Computed values

| formula | case | theory | remark | theoretical thin-slab band gap including surface states before the reaction [eV] | theoretical band gap of the thin slab at the transition state (surface states included) [eV] | theoretical E_LUMO − E_HOMO of the thin slab after the step (surface states counted, any volatile product removed) [eV] |
|---|---|---|---|---|---|---|
| H-terminated Si(111) (one H per surface Si atom) | reaction Si-H* + AlMe3 → Si-AlMe2* + CH4 (ligand exchange on a hydrogen-ended surface), periodic cell with a 1.15 nm² cross section | r2SCAN+rVV10 | its k-points omit Γ, so the gap may be too wide | 1.43 | 1.43 | 1.43 |